Compound & Space group & System & Theory & Result & experimental value \\
\hline
trigonal Ca$_2$PdAu$_3$In$_2$ & No. 156 & - & PBEsol & density of states within about 0.2 eV of the Fermi level 0.473 states/eV per atom & - \\
rhombohedral In$_2$S$_3$ & No. 167 & +0.75% uniaxial strain along [0001] & LMBJ & calculated band gap 1.8 eV & unstrained In2S3 (I41/amd): band gap = 2.1 eV \\